formula; symmetry; system; method; remark; result
Pd₆Au₅Cd; P2/m; -; TM; doubtful: the average over energy may be far from the value at the Fermi level itself, and can even change the other way; density of electronic states g(E) within roughly 0.4 eV on either side of the Fermi level 0.688 states/eV per atom
WV₃S₄Se₂Te₂; P3m1; using the WMo₃S₄Se₂Te₂ cell parameters; r2SCAN+D3(BJ); -; "density of electronic states g(E) within roughly 0.4 eV on either side of the Fermi level 0.275 states/eV per atom; spin polarization ratio near the Fermi energy -30.91 %; largest local magnetic moment (spin contribution) 1.168 μ_B"
Mo₃ZrS₇Te; Pm; using the Mo₃VS₇Te cell parameters; rev-vdW-DF2; -; density of electronic states g(E) within roughly 0.4 eV on either side of the Fermi level 0.409 states/eV per atom
Sr₂Ni₄Mg₃Zn₃; Cmmm; -; LDA (VWN); -; density of electronic states g(E) within roughly 0.4 eV on either side of the Fermi level 0.500 states/eV per atom
Sn₆S₂SeTe₃; Pmmm; using the Pb₆S₂SeTe₃ cell parameters; DFT-PBEsol; -; density of electronic states g(E) within roughly 0.4 eV on either side of the Fermi level 0.128 states/eV per atom
V3Co4Ge4; Immm; -; DFT-PBEsol; -; density of electronic states g(E) within roughly 0.4 eV on either side of the Fermi level 1.057 states/eV per atom
ZrSnSe2Te2; P-3m1; -; rev-vdW-DF2; -; density of electronic states g(E) within roughly 0.4 eV on either side of the Fermi level 0.358 states/eV per atom
V5Rh6Ni; Immm; -1% uniaxial strain along [100]; DFT-r2SCAN; -; "density of electronic states g(E) within roughly 0.4 eV on either side of the Fermi level 0.921 states/eV per atom; energy relative to the unstrained structure 0.761 meV atom⁻¹; uniaxial stress (tension positive) -1.706 GPa"
Sc3Hf2ZrRu3Ir3; Imm2; -; DFT-HSE06; -; density of electronic states g(E) within roughly 0.4 eV on either side of the Fermi level 0.176 states/eV per atom
HfTiZr₂O₂; P1; under 1.5 GPa; DFT-HSE06; -; density of electronic states g(E) within roughly 0.4 eV on either side of the Fermi level 0.245 states/eV per atom
Ag₇Au₂Sn₃; P3m1; -; DFT-PBEsol; -; density of electronic states g(E) within roughly 0.4 eV on either side of the Fermi level 0.311 states/eV per atom
SnGe₄Pb₇; P3m1; -; rSCAN; -; density of electronic states g(E) within roughly 0.4 eV on either side of the Fermi level 0.521 states/eV per atom
SrRuCoO₆; P-31m; -; DFT-PBEsol; -; "density of electronic states g(E) within roughly 0.4 eV on either side of the Fermi level 0.567 states/eV per atom; spin polarization ratio near the Fermi energy -28.20 %; largest local magnetic moment (spin contribution) 1.129 μ_B; total energy with respect to the P312-ordered phase 65.30 meV atom⁻¹"
CrPt₂Cd; P4/mmm; under uniaxial strain of +2.4% in the [110] direction, other dimensions fixed; DFT-r2SCAN; -; "density of electronic states g(E) within roughly 0.4 eV on either side of the Fermi level 0.689 states/eV per atom; largest local magnetic moment (spin contribution) 3.086 μ_B; energy relative to the unstrained structure 6.777 meV atom⁻¹; uniaxial stress (tension positive) 5.265 GPa"
TiSn₂NbSe₈; P3m1; biaxial ε_∥ = -3%, (0001) plane; r2SCAN+rVV10; -; "density of electronic states g(E) within roughly 0.4 eV on either side of the Fermi level 0.263 states/eV per atom; energy relative to the unstrained structure 21.10 meV atom⁻¹; mean in-plane normal stress in the tension-positive convention -4.873 GPa"
Cu₉Zn₂Ge; P4/mmm; -; MS0; -; density of electronic states g(E) within roughly 0.4 eV on either side of the Fermi level 0.271 states/eV per atom